Computed values

When CdSnO₂ in P4mm is calculated with rev-vdW-DF2, the CBM effective mass is 0.38 m₀. When hcp Cd in P63/mmc (-3% biaxial strain in the (0001) plane) is calculated with DFT-PBEsol (remark: doubtful: the k-mesh, or the interpolation on it, may be too coarse; without LO-TO splitting), the top zone-centre optical mode is 100 cm⁻¹. When InAlAsCl in R3m is calculated with rev-vdW-DF2, the density is 3.614 g/cm^3, the mean nearest-neighbour distance is 2.607 Å, the cell length a is 4.050 Å, the c lattice constant is 24.48 Å and the ⟨dNN⟩ (Al site, 3-fold coordination) is 2.406 Å. We ran DFT-PBE on Hf₃Nb₃Al₂C₄ in P3̄m1 (-1.5% uniaxial strain parallel to [0001]) and found that its average lateral strain is 0.348 %. We ran PBE+U on Bi2SbFe3O9 in C2/m and found that its maximum spin magnetic moment on a single atom is 4.240 μ_B. We ran DFT-PBE on a two-dimensional (2D) nanosheet of TiWS₂Se₂ and found that its D(E) averaged from about 0.2 eV below to about 0.2 eV above EF is 0.544 states/eV per atom. We ran DFT-PBEsol on CoAuCu in P3m1 (pressurized to 2.5 GPa) and found that its net magnetic moment μ is 0.0 Bohr magnetons per atom. When MgZnHf₂O₆ in R3 is calculated with SevenNet-l3i5 (machine-learned potential), the elastic constant C44 is 35.21 GPa, the isotropic Poisson ratio (VRH) is 0.347, the longitudinal wave velocity of the polycrystalline aggregate is 5.200 km s⁻¹, the polycrystalline shear wave velocity is 2.518 km s⁻¹ and the θD from the mean sound velocity is 369.7 K. We ran DFT-r2SCAN on 3C-SiC and found that its density is 3.224 g/cm^3, its mean nearest-neighbour distance is 1.886 Å, its cell length a is 4.355 Å and its ⟨dNN⟩ (Si site, 4-fold coordination) is 1.886 Å. In experiments on it, the density is 3.2 g/cm³ (cubic, 298 K) and a = 4.36 Å (β (cubic)). We ran optB86b-vdW on KCu₃VS₄ in P4̄3m and found that its calculated bandgap energy is 0.0 eV. When ScPb₂PS₆ in Fm3̄m is calculated with DFT-PBEsol, the heat of formation is -0.5 eV/atom. We ran PET-MAD-S 1.6+D3(BJ) (machine-learned potential) on Cs₂SnI₆ in Fm3̄m (-3% (001) biaxial strain) (remark: without LO-TO splitting) and found that its top zone-centre optical mode is 170 cm⁻¹. We ran PBEsol0 on rhombohedral BaTiO3 in R3m (-1.5% uniaxial strain along [0001]) and found that its calculated direct band gap is 5.080 eV. Experimentally, unstrained BaTiO3 (P4mm) has a smallest direct gap of 3.05 eV (298 K, optical absorption). We ran DFT-PBE on SnSi₇C₈ in R3m and found that its calculated bandgap energy is 0.7 eV. We ran DFT-PBEsol on NaCuNb2O6 in R3 (remark: doubtful) and found that its directional harmonic mean hole mass ⟨1/mh*⟩⁻¹ is 3.513 m₀. When Mo2Se3Te in P3m1 (+1.2% biaxial strain in the (0001) plane) is calculated with DFT-PBE, the directional harmonic mean hole mass ⟨1/mh*⟩⁻¹ is 1.051 m₀.